AuCu3-type ScIn3 (space group Pm-3m), (111) surface, 10.3 Å film by PET-MAD-S 1.6 (machine-learned potential) => γ_surf 0.7 J m⁻²
Ti4Pt4Ge3Si (space group Amm2), neutral Ti vacancy (site 2 of 3), pure-element reservoirs, 24-atom supercell by PET-OMat-S (machine-learned potential) => formation energy 3.7 eV
AlGa3P4 (space group P-43m) by GGA-PBEsol (remark: doubtful: it includes the strain energy of another functional's geometry) => AlP–GaP mixing energy (F-43m endmembers as reference) 2.873 meV atom⁻¹
Fe2GeSi(100) surface (space group P2_1), 13.7 Å thick by GGA-PBE => average DOS within approximately ±0.2 eV of the Fermi level 0.920 states/eV per atom, spin polarization near E_F -47.94 %, largest local spin magnetic moment μ_spin 2.017 μB